## C substituting for Si at the coincidence interface of C54 TiSi2(001) with N-terminated wurtzite AlN(000-1), substituting on the most compressed Si site, one solute atom per 0.79 nm², matched at 4:9 surface cells, rotated by 0.1°, AlN strained by 2.5% and 1.9%, with a the shortest axis and c the longest
r2SCAN results
remark: not checked against measurements; an idealized interface, with no sites tried inside the AlN; a lower, rearranged form isn't counted
segregation energy from its most stable form, off the lattice sites beside an empty Si site, in bulk TiSi2 (negative if bound): -0.78 eV